Simulation summary

crystal & symmetry & system & functional & result & lab value \\
\hline
MgSe & P63/mmc & no spin & r²SCAN+rVV10 & ρ_calc 3.52 g/cm3; E_coh 3.67 eV/atom & MgSe (phase not stated): cohesive energy 662 kJ/mol, or 3.43 eV per atom (heats of formation); MgSe (rock salt, Fm-3m): density 4.21 g/cm³ \\
NbCr4C2N & R-3m, rhombohedral & double counting: fixed, bands: pbesol, kelvin: 600 & PBEsol+DMFT at 600 K with no U on the anions and a fixed double counting, paramagnetic & computed paramagnetic-phase band gap from dynamical mean-field theory 0.0 eV; largest long-lived local moment along one axis in paramagnetic DMFT 2.21 Bohr magnetons; maximum root-mean-square z component of the instantaneous local moment in DMFT 2.87 Bohr magnetons & - \\
Sc3Se3S & I4132, cubic & - & r²SCAN+rVV10 & ρ_calc 4.42 g/cm3; energy relative to the most stable decomposition products 26 meV/atom; E_coh 5.43 eV/atom; density of states at the Fermi level 0.41 per eV per atom & - \\
GeReO4 & C2/m & - & r2SCAN & maximum local magnetic moment 0.83 Bohr magnetons; magnetization 0.00 T; energy change from FM to the most stable non-FM ordering -165 meV per magnetic atom & - \\
tungsten iridium silicide (WIr3Si4) & R3, rhombohedral & - & r2SCAN & magnetization M 0.00 μB per atom & - \\
TaMn6Pd & Amm2 & - & r2SCAN & magnetization M 0.66 μB per atom & - \\
calcium magnesium telluride (CaMgTe2) & P3m1, trigonal & - & r²SCAN+rVV10 & bulk modulus K 35 GPa & - \\
MgHgTe2 & I-42d & - & r²SCAN+rVV10 & magnetization M 0.00 μB per atom & - \\